CaCuSb (P63/mmc), (11-24) surface | r2SCAN+rVV10 | surface energy per unit area 0.94 J/m²
Zr2GaN (P63/mmc, no. 194), (20-21)-oriented surface | DFT-r2SCAN | surface energy per unit area 1.71 J/m²
CdPuO4 (Cmmm) | DFT-r2SCAN | calculated electronic band gap 0.73 eV
HgTeO3 (P-1) | DFT-r2SCAN | magnetization M 0.00 μ_B/atom
Ni2Ge3O8 (Cmce, no. 64) | r2SCAN+U | spin-spiral rotation angle per unit length 204 ° per nm | pitch length of the magnetic spiral 18 angstrom | angle away from parallel or antiparallel alignment for the spiral's nearest rotating spins 75 °
Ti2AlB6 (P6/mmm, no. 191) | DFT-r2SCAN | modulus of rigidity (G) 191 GPa | elastic modulus (E) 451 GPa
ordered Mg0.25Zn0.75Te (I-42m, no. 121) | r2SCAN+rVV10 | formation energy -0.64 eV/atom
P2O3F4 (Cmcm, no. 63), (112)-oriented surface | r2SCAN+rVV10 | surface energy per unit area 0.14 J/m²
Cu2GaBSe4 (I-4, no. 82) | DFT-r2SCAN | modulus of rigidity (G) 40 GPa | elastic modulus (E) 104 GPa
CaLa2SnO6 (R-3, no. 148) | DFT-HSE06 | mean atomic volume 14.5 Å^3/atom
zinc-blende CdS | r2SCAN+rVV10 | modulus of rigidity (G) 16.1 GPa | elastic modulus (E) 44.4 GPa [expt.: CdS (hexagonal, P63mc): shear modulus = 15 GPa (polycrystal, 293 K), Young's modulus = 42 GPa (293 K, polycrystal average from single-crystal data)]
chalcopyrite ZnSiP2 | DFT-r2SCAN | formation energy -0.40 eV/atom [expt.: formation enthalpy = -123.9 kJ/mol]
Cu3VO6 (Cmc21, no. 36) | r2SCAN+U | stabilization energy of the best altermagnetic state over the best non-altermagnetic state -0.6 meV per magnetic atom
TaNiP (P-62m) | DFT-r2SCAN | density ρ 11.66 g/cm³ | ΔE vs. competing phases 73 meV per atom | cohesive energy 6.07 eV/atom | D(E_F) 0.44 per eV per atom
Fe3Zn2 (R-3m, no. 166) | DFT-r2SCAN | mean atomic volume 13.8 Å^3/atom
Al2VO5 (Cmcm) | r2SCAN+DMFT on the frontier bands at 600 K, paramagnetic | calculated paramagnetic-state energy gap from dynamical mean-field theory applied to the frontier bands 2.98 eV | persistent on-site moment m_loc with the frontier bands treated in DMFT 1 μB
MnAl2Si (P63/mmc, no. 194), (10-10)-oriented surface | DFT-r2SCAN | vacuum work function 4.53 eV
La4Ni3Ge (Pmm2) | DFT-r2SCAN | bulk elastic modulus 59 GPa
FeCo4 (I4/m, no. 87) | DFT-r2SCAN | exothermicity of reaction with solid S 1.03 eV per S atom | relative mass increase Δm/m_0 for the first S uptake step 29.3 %
PbSnTe2 (R-3m, no. 166), start: r²SCAN | GW (G₀W₀@r2SCAN) | calculated electronic band gap 0.75 eV
InBi (P4/nmm, no. 129) | DFT-r2SCAN | formation energy -0.03 eV/atom
PbCu2Se2S (Cmc21, no. 36), (310)-oriented surface | DFT-r2SCAN | surface energy per unit area 0.22 J/m²
La3Si2 (P4/mbm, no. 127) | DFT-r2SCAN | mean atomic volume 28.3 Å^3/atom
HfSe2S (P21/m) | the RPA on a reaction (on r2SCAN's orbitals) | RPA energy of the decomposition reaction yielding solid selenium 0.12 eV per Se atom
TaCo2B2 (I4/mmm), (116) surface, no spin | DFT-r2SCAN | surface energy per unit area 3.29 J/m²
Li2Co(CO3)2 (Fdd2, no. 43) | DFT-r2SCAN | formation energy -1.69 eV/atom
Sr2AlO4 (I4/mmm, no. 139) | DFT-r2SCAN | mean atomic volume 12.9 Å^3/atom
LaMn4Si2 (Cmmm, no. 65) | DFT-r2SCAN | direction-averaged CLTE at 300 K (full QHA with r2SCAN) 9.6 ppm/K | proportion of the positive part of the thermal expansion coefficient α at 300 K cancelled by phonons with Grüneisen parameter γ < 0, from the r2SCAN functional 0.00 %
LiTcO4 (I-4, no. 82) | r2SCAN+rVV10 | formation energy -1.74 eV/atom
TiFe5 (P-3m1, no. 164) | DFT-r2SCAN | mean atomic volume 12.2 Å^3/atom
CaSbF5 (Pbcm, no. 57) | diffusion Monte Carlo on cohesion (with LDA's fixed nodes, against r2SCAN) | change in cohesive energy on going from DFT to diffusion QMC -0.02 eV/atom
cubic BaSnO3, (110)-oriented surface | r2SCAN+rVV10 | surface energy per unit area 1.68 J/m²